DFT results

formula	symmetry	theory	result
La4Cu8Ge2SbP5	Fmm2	DFT (r2SCAN)	crystal density 6.976 g/cm^3; average distance from each atom to its closest neighbor 2.547 angstrom; unit-cell edge length a 8.497 angstrom; b 8.509 angstrom; c-axis lattice parameter 19.57 angstrom; mean interatomic distance between antimony and its 4 nearest neighbouring atoms 2.667 angstrom
monoclinic Al<sub>8</sub>AgCuIr<sub>2</sub>Sc<sub>4</sub>	#8	DFT (r2SCAN)	crystal density 5.771 g/cm^3; average distance from each atom to its closest neighbor 2.572 angstrom; unit-cell edge length a 8.288 angstrom; b 13.55 angstrom; c-axis lattice parameter 5.295 angstrom; lattice parameter β (conventional cell) 112.9 deg